{"formula": "orthorhombic GeMnO4", "sg": "Pmn21", "xc": "r2SCAN meta-GGA", "absolute ratio of negative- to positive-Grüneisen mode contributions to thermal expansion at 300 K, calculated with r²SCAN [%]": 1, "mean linear thermal expansion coefficient at 300 K within the full quasi-harmonic approximation (r2SCAN) [×10⁻⁶ K⁻¹]": 5.2}